Calculated properties

compound; symmetry; system; method; result
Fe2NiPt (10-10) surface; R-3m; t_film = 4.5 Å; PBEsol+DMFT; "largest long-lived d-shell local moment in the paramagnetic state 2.728 Bohr magnetons; largest instantaneous d-shell moment m_inst 2.881 Bohr magnetons"
Mn3Nb2Ta (1 1 0) surface; P4/mmm; t_film = 4.3 Å; PBEsol+DMFT; "largest long-lived d-shell local moment in the paramagnetic state 1.597 Bohr magnetons; largest instantaneous d-shell moment m_inst 2.542 Bohr magnetons; mass enhancement m*/m 2.184"